With r²SCAN, we obtain for Cl substituting for Al at the Σ3 (111)[1-10] symmetric tilt grain boundary in IrAl with the CsCl structure (A = 0.62 nm² per solute) (remark: not checked against measurements) a lowest segregation energy, referenced to a substitutional site in bulk IrAl (negative values favour segregation) of -2.12 eV.